Calculated properties

1. tetragonal WSi$_2$, (001) face, 7.8 Å film: MACE-MPA-0 (machine-learned potential) surface energy 2.30 J m-2
2. HfZrN (Cmmm, orthorhombic), (010) face, 15.4 Å film: PET-MAD-S 1.6 (machine-learned potential) surface energy 2.33 J m-2